* Bi2Te3S in #1: GGA-PBEsol (remark: doubtful: the cell and its end members may not have kept one structure) ΔH_mix relative to BiS2 (P-1) and BiTe2 (P-1) 20.34 meV/atom